Calculated properties

[DFT (r2SCAN)] substitutional Na on the W site in amorphous W4N, mean over sites (remark: not checked against measurements; a learned potential made the glass): site-substitution energy against elemental bulk Na and W = 2.85 eV
[B3LYP-D4/C-PCM] TS3 (InCl2(H2O)-AsH2 + H3PO4, In–As cleavage path, InAs cluster model, aq.), 3 further explicit waters, etchant at 1 mol/L, a path on which the metal first binds the new group; at this point: In-As breaks: r(In–As_leaving) = 3.699 angstrom, unsigned wavenumber of the imaginary mode = 62 1/cm